interstitial O near the interface of monoclinic HfO2(001) on amorphous SiO2, 0.3 Å into the monoclinic HfO2 from interface 2, bonded to 2 O at charge +2, bonded to 2 Hf + 1 Si at charge -2
functional: TASK
remark: one site in one model; a metastable level in HSE06; the same calculation in HSE06 missed its lab check
trap energy above the monoclinic HfO$_2$ valence band, 0/-1 transition: 2.08 eV
trap energy above the monoclinic HfO$_2$ valence band, -1/-2 transition: 1.53 eV

β-Si$_3$N$_4$(0001) with NH$_2$ at 6.0 × 10¹⁴ cm⁻² and NH at 6.0 × 10¹⁴ cm⁻², reaction N-SiHCl2* + NH2 → N-SiCl2* + NH3 (hydrogen abstraction by a radical; following N-H* + SiHCl3 → N-SiHCl2* + HCl; the grafted Si is bonded to one NH of the surface), simulation cell of area 1.50 nm²
functional: HSE06-D3(BJ)//r2SCAN+rVV10 with a ωB97M-V cluster correction
remark: not checked against measurements
final-state energy with the by-product desorbed, referenced to the isolated reactants: -0.78 eV
energy of the adsorbed products relative to the separated reactants, prior to desorption: -1.03 eV
desorption energy of the gas-phase product: 0.24 eV

bare θ-TaN(0001), ending in Ta, ordered monolayer of the amine C10H6F17N (R-NH2 → RNH2*, R = 1H,1H,2H,2H-perfluorodecyl), 3.36 molecules per nm², 1 per cell
functional: rev-vdW-DF2
remark: this kind of calculation missed its lab check; such changes were mostly too negative
work function shift relative to the uncoated surface: -1.41 eV

argutite (germanium oxide), Ga–Si defect pair (Ga$_\text{Ge}$–Si$_\text{Ge}$), charge +1, spin 1, about Cs symmetry, nucleus: O with 2 Ge at 1.98 to 2.01 Å and 1 Ga at 2.10 Å, with the most spin
functional: r2SCAN on HSE06 geometries
e²qQ/h for ¹⁷O: -6.70 MHz
Voronoi atomic spin population ρ: 0.622 electrons